First-principles data

| crystal | symmetry | system | method | remark | result |
|---|---|---|---|---|---|
| zinc-blende ZnS | - | +0.5% equibiaxial strain in (111) | MS-PBEl | doubtful: the pseudopotential, basis or grid may have caused an error | strain energy 0.552 meV per atom; average in-plane stress (σxx + σyy)/2 (tensile > 0) 0.908 GPa |
| GaAlS3 | R3c | - | PET-OMAD-S (machine-learned potential) | - | bulk modulus B 96 GPa |